With r2SCAN with half a core hole, we obtain for a random O atom in amorphous indium gallium zinc oxide with an atomic ratio of In:Ga:Zn = 4:2:3 (defect-free) (remark: such values missed their lab check; a learned potential made the glass) a center of gravity of the O K-edge absorption between 528 and 548 eV, averaged over the 3 sites with 2 In and 2 Zn nearest neighbors (1 eV broadening, calibrated against the experimental ZnO peak) of 538.75 eV, a center of gravity of the O K-edge absorption between 528 and 548 eV, averaged over the 5 sites with 3 In and 1 Zn nearest neighbors (1 eV broadening, calibrated against the experimental ZnO peak) of 538.54 eV, a center of gravity of the O K-edge absorption between 528 and 548 eV, averaged over the 7 sites with 1 In and 2 Ga nearest neighbors (1 eV broadening, calibrated against the experimental ZnO peak) of 539.00 eV and an E_centroid (O K-edge XAS, 528–548 eV, 1 eV broadening, calibrated to expt. ZnO peak, avg. of the 9 sites bonded to 1 In + 1 Ga + 1 Zn) of 538.78 eV.
With r2SCAN with half a core hole, we obtain for a hydroxyl's O at interstitial H (charge +1) in amorphous In-Ga-Zn oxide (In:Ga:Zn = 1:3:2) (remark: such values missed their lab check; a learned potential made the glass; some sites include a lasting rearrangement of the glass) a center of gravity of the O K-edge absorption between 528 and 548 eV, averaged over the 6 sites with 1 In and 1 Ga nearest neighbors (1 eV broadening, calibrated against the experimental ZnO peak) of 540.20 eV, an E_centroid (O K-edge XAS, 528–548 eV, 1 eV broadening, calibrated to expt. ZnO peak, avg. of the 4 sites bonded to 1 In + 1 Ga + 1 Zn) of 540.02 eV, a center of gravity of the O K-edge absorption between 528 and 548 eV, averaged over the 3 sites with 1 In and 1 Zn nearest neighbors (1 eV broadening, calibrated against the experimental ZnO peak) of 539.90 eV, a center of gravity of the O K-edge absorption between 528 and 548 eV, averaged over the 5 sites with 1 In and 2 Zn nearest neighbors (1 eV broadening, calibrated against the experimental ZnO peak) of 540.05 eV, a chemical shift of the O K-edge NEXAFS onset from the same atom's defect-free value, mean across 35 sites of 2.01 eV and a chemical shift of the O K absorption edge onset relative to the same atom with no defect (bottom of the range over 35 sites) of 1.44 eV.
Calculations on a hydroxyl's O at interstitial H (charge +1) in amorphous Ga-Zn oxide (Ga:Zn = 1:2) with r2SCAN with a full core hole (remark: such values missed their lab check; a learned potential made the glass; most sites include a lasting rearrangement of the glass) yield a center of gravity of the O K-edge absorption between 528 and 548 eV, averaged over the 7 sites with 1 Ga and 1 Zn nearest neighbors (1 eV broadening, calibrated against the experimental ZnO peak) of 539.48 eV, a center of gravity of the O K-edge absorption between 528 and 548 eV, averaged over the 6 sites with 1 Ga and 2 Zn nearest neighbors (1 eV broadening, calibrated against the experimental ZnO peak) of 539.60 eV, an O K-edge XAS centroid (528–548 eV, 1 eV broadening, calibrated to the measured ZnO peak, averaged over the 3 O sites bonded to 2 Zn) of 539.49 eV, an O K-edge XAS centroid (528–548 eV, 1 eV broadening, calibrated to the measured ZnO peak, averaged over the 9 O sites bonded to 3 Zn) of 539.34 eV, a chemical shift of the O K-edge NEXAFS onset from the same atom's defect-free value, mean across 27 sites of 1.75 eV and a chemical shift of the O K absorption edge onset relative to the same atom with no defect (bottom of the range over 27 sites) of 1.07 eV.
Calculations on a random O atom in amorphous indium gallium zinc oxide with an atomic ratio of In:Ga:Zn = 1:2:1 (defect-free) with r2SCAN with half a core hole (remark: such values missed their lab check; a learned potential made the glass) yield a centroid of the O K-edge X-ray absorption spectrum between 528 and 548 eV, broadened by 1 eV, aligned to the experimental peak of ZnO and averaged over 64 sites of 538.96 eV, a center of gravity of the O K-edge absorption spectrum between 528 and 548 eV (broadened by 1 eV, calibrated against the measured peak of ZnO, lowest of 64 sites) of 538.33 eV, a max E_centroid across 64 sites for O K-edge XAS (528–548 eV, 1 eV broadening, calibrated on the measured ZnO peak) of 539.62 eV, a 1-sigma spread of the intensity-weighted mean energy of the O K-edge absorption over 64 sites of 0.31 eV, a center of gravity of the O K-edge absorption between 528 and 548 eV, averaged over the 6 sites with 2 Ga and 1 Zn nearest neighbors (1 eV broadening, calibrated against the experimental ZnO peak) of 539.24 eV and an O K-edge XAS centroid (528–548 eV, 1 eV broadening, calibrated to the measured ZnO peak, averaged over the 3 O sites bonded to 3 Ga) of 539.58 eV.
With LAK with a full core hole on r2SCAN geometries, we obtain for a hydroxyl's O at interstitial H (charge +1) in amorphous indium gallium zinc oxide with an atomic ratio of In:Ga:Zn = 10:1:1 (remark: such values missed their lab check; a learned potential made the glass; some sites aren't minima in HSE06; some sites include a lasting rearrangement of the glass) a center of gravity of the O K-edge absorption between 528 and 548 eV, averaged over the 7 sites with 2 In and 1 Zn nearest neighbors (1 eV broadening, calibrated against the experimental ZnO peak) of 539.23 eV, an O K-edge XAS centroid (528–548 eV, 1 eV broadening, calibrated to the measured ZnO peak, averaged over the 13 O sites bonded to 3 In) of 539.32 eV, a chemical shift of the O K-edge NEXAFS onset from the same atom's defect-free value, mean across 28 sites of 2.09 eV, a chemical shift of the O K absorption edge onset relative to the same atom with no defect (bottom of the range over 28 sites) of 1.19 eV, a displacement of the oxygen K-edge absorption threshold energy from the same atom's defect-free value, maximum over 28 sites of 2.49 eV and a 1σ dispersion of the change in onset position of the oxygen K absorption edge over 28 sites of 0.36 eV.
With r2SCAN with half a core hole, we obtain for the O atom (of those within 4 Å) whose 1s level changes most at an O vacancy (charge +2) in amorphous Ga-Zn oxide (Ga:Zn = 1:5) (remark: such values missed their lab check; a learned potential made the glass; some sites include a lasting rearrangement of the glass) a center of gravity of the O K-edge absorption between 528 and 548 eV, averaged over the 5 sites with 1 Ga and 2 Zn nearest neighbors (1 eV broadening, calibrated against the experimental ZnO peak) of 538.89 eV, a center of gravity of the O K-edge absorption between 528 and 548 eV, averaged over the 12 sites with 1 Ga and 3 Zn nearest neighbors (1 eV broadening, calibrated against the experimental ZnO peak) of 538.89 eV, an O K-edge XAS centroid (528–548 eV, 1 eV broadening, calibrated to the measured ZnO peak, averaged over the 3 O sites bonded to 3 Zn) of 538.90 eV, an O K-edge XAS centroid (528–548 eV, 1 eV broadening, calibrated to the measured ZnO peak, averaged over the 7 O sites bonded to 4 Zn) of 538.87 eV, a chemical shift of the O K-edge NEXAFS onset from the same atom's defect-free value, mean across 29 sites of -0.25 eV and a chemical shift of the O K absorption edge onset relative to the same atom with no defect (bottom of the range over 29 sites) of -1.02 eV.
Calculations on a random O atom in amorphous indium gallium zinc oxide with an atomic ratio of In:Ga:Zn = 5:1:6 (defect-free) with r2SCAN with half a core hole (remark: such values missed their lab check; a learned potential made the glass) yield a centroid of the O K-edge X-ray absorption spectrum between 528 and 548 eV, broadened by 1 eV, aligned to the experimental peak of ZnO and averaged over 56 sites of 538.58 eV, a center of gravity of the O K-edge absorption spectrum between 528 and 548 eV (broadened by 1 eV, calibrated against the measured peak of ZnO, lowest of 56 sites) of 537.95 eV, a max E_centroid across 56 sites for O K-edge XAS (528–548 eV, 1 eV broadening, calibrated on the measured ZnO peak) of 539.10 eV, a 1-sigma spread of the intensity-weighted mean energy of the O K-edge absorption over 56 sites of 0.27 eV, a center of gravity of the O K-edge absorption between 528 and 548 eV, averaged over the 3 sites with 2 In and 1 Zn nearest neighbors (1 eV broadening, calibrated against the experimental ZnO peak) of 538.50 eV and a center of gravity of the O K-edge absorption between 528 and 548 eV, averaged over the 11 sites with 2 In and 2 Zn nearest neighbors (1 eV broadening, calibrated against the experimental ZnO peak) of 538.45 eV.